Calculated properties

* rhombohedral PaIn2HgI6 [R3]: r2SCAN+rVV10 net magnetic moment μ 0.1 Bohr magnetons per atom
* tetragonal Pd4ZrMg5 [P4/mmm]: r2SCAN net magnetic moment μ 0.0 Bohr magnetons per atom
* Rb4N2Br3 [C2/c]: r2SCAN+rVV10 net magnetic moment μ 0.1 Bohr magnetons per atom
* Nb4Mn5Al [P4/mmm]: r2SCAN net magnetic moment μ 0.6 Bohr magnetons per atom